Calculated properties

Formula, Case, Method, Remark, Result
T-phase (P42/nmc) ZrO2 (101) film with 5 layers of metal ions and vacuum on both sides, "indexed on a 3.6 × 3.6 × 5.2 Å cell, with 1 H2O taken up on each face per 45 Å² cell", r2SCAN+rVV10, not checked against measurements, mean bond length of OH bound to 2 cations (at the surface) 2.23 Å; mean Bader charge of OH bound to 2 cations (at the surface) -0.71 e
freestanding HfO2 thin film with (111) orientation and 5 cation layers derived from the R3 bulk structure, "indexed on a 5.1 × 5.1 × 5.1 Å cell, with 2 H2O taken up on each face per 44 Å² cell, faces named by its polarization as cut", r2SCAN+rVV10, "not checked against measurements; the film left that phase as it relaxed, and what it became depends on the search", mean bond length of OH bound to 2 cations (at the polarization's negative face) 2.12 Å; mean Bader charge of OH bound to 2 cations (at the polarization's negative face) -0.68 e
vacuum-separated Hf0.5Zr0.5O2 (001) slab containing 2 cation planes and constructed from the non-centrosymmetric orthorhombic structure (space group Pca2_1), "polar axis c, Hf and Zr in alternate planes, with 1 × (OH⁻ added on the positive face and H⁺ added on the negative face) per 26 Å² cell", r2SCAN+rVV10, not checked against measurements; it may have no barrier to the lower form; only metastable, mean bond length of OH bound to 2 cations (at the polarization's negative face) 2.20 Å; mean Bader charge of OH bound to 2 cations (at the polarization's negative face) -0.68 e